compound	system	theory	remark	result
amorphous InGaO_x (In/Ga = 2/1)	O atom (of a hydroxyl; neighbours In at 2.03 Å (which has 4 O), In at 2.17 Å (6 O); H at 0.969 Å; 0.97 Å from the defect) at interstitial H (charge +1; as a hydroxyl; nearest metals In at 2.4 Å, In at 2.4 Å, In at 3.0 Å, Ga at 3.1 Å and Ga at 3.1 Å), 1 eV broadening, energy scale calibrated to ZnO's measured peak	LAK with a full core hole on r2SCAN geometries	not checked against measurements; a learned potential made the glass	absolute height of the 1st of 3 peaks in the oxygen K-edge absorption spectrum 1.56 Mb; absolute height of the 2nd of 3 peaks in the oxygen K-edge absorption spectrum 0.84 Mb; maximum cross-section of the 3rd of 3 peaks in the O K-edge absorption spectrum 0.54 Mb
amorphous InZnO_x (In/Zn = 1/2)	O atom (bonded to 2 In and 1 Zn; 3.85 Å from the defect) at an O vacancy holding one H (charge +1; as H on metal; the missing O was bonded to 1 In and 3 Zn; nearest metals Zn at 1.7 Å, In at 1.9 Å, Zn at 2.2 Å, Zn at 2.7 Å and In at 3.3 Å)	r²SCAN	not checked against measurements; a learned potential made the glass; without the cell's charged background, about 0.2 eV higher per unit of positive charge; with the core hole its sign may differ	O 1s binding energy shift in the initial-state approximation, relative to the O mean in the pristine film -0.85 eV; ΔE_B(O 1s, initial state) with respect to the same site in the defect-free cell -0.14 eV